First-principles data

tetragonal Au2Cu2InSn in I4mm by PBEsol => volume per atom 17.6 A^3/atom
double perovskite LiBa2ReO6 by r²SCAN (remark: doubtful: it includes the strain energy of another functional's geometry) => enthalpy of formation -2.55 eV atom⁻¹
trigonal ZrPCl in P3m1, O_Cl, under +2.4% of biaxial strain in the (0001) plane, 1 in 9 by LDA (remark: doubtful: it includes the strain energy of another functional's geometry) => substitutional energy -0.64 eV
ε-InSe, two-dimensional (2D) nanosheet, 2 layers by PBE+D3(BJ) => mh* (harmonic average over directions) 2.341 mₑ
monoclinic Mg5Zn2O7 in C2/m, (100)-oriented surface, 9.4 Å film by r²SCAN => E_surf 1.45 J/m2
orthorhombic WTeMoO9 in Amm2 by PBE => density 5.479 g/cm³, mean nearest-neighbour (NN) spacing 1.907 Å, lattice constant a 3.821 Å, unit cell dimension b 5.400 Å, c 16.20 Å, mean W–neighbor distance (6 nearest neighbors) 1.911 Å
Sb2Te3, Sb_Te[0] (3-fold site) in a sheet, 35-atom cell by PBE => thickness excluding van der Waals radii 7.571 Å, mean outward displacement of first-shell atoms from the defect site -0.146 Å, maximum change in position of a host atom 0.151 Å
NiAl2 in Immm by LDA => enthalpy of formation -0.41 eV atom⁻¹
HfZr2N3 in P-3m1 by PBEsol => enthalpy of formation -1.97 eV atom⁻¹
Cr3Si in Fm-3m, (110) surface, 4.0 Å film by PBEsol (remark: doubtful) => work function Φ 4.80 eV; vs experimental value: Cr3Si (phase not stated): work function = 3.23 eV (1400 K, thermionic emission)
cubic MgAl2 in Fd-3m, Al_Mg[0], 48-atom cell by PBEsol => mean outward displacement of first-shell atoms from the defect site -0.017 Å, maximum change in position of a host atom 0.033 Å
orthorhombic ordered Hf0.5Ti0.5Si2 in F222, (110)-oriented surface, 8.5 Å film by PBE => theoretical energy gap 0.00 eV